Calculated properties

According to phonons alone in PBEsol, at 300 K, B2 Hf1 O1 Zr1 [R3m] has a mean free path of electrons at 300 K of 14.6 nm.
According to rev-vdW-DF2, As1 Ga2 I1 Se1 [Pmn2$_{1}$] has a theoretical band gap of 0.6 eV.
At the DFT-PBEsol level, Al2 Ca1 S4 [I$\bar{4}$] shows a density of 2.40 g/cm³.
According to r2SCAN+rVV10, BaMnSbF [P4/nmm] has a volume of 24 Å³ per atom.